Computed values

Compound & Space group & Case & Functional & Refractive index at 496 nm (for photon energies below the direct gap) & Birefringence Δn at 496 nm for a photon energy below the direct gap \\
\hline
β-BiFeO3 & Pnma & gap: HSE06, wavelength: 496, thickness: 200 & r²SCAN+U with independent particles and HSE06's gap, at 496 nm & 2.85 & 0.042 \\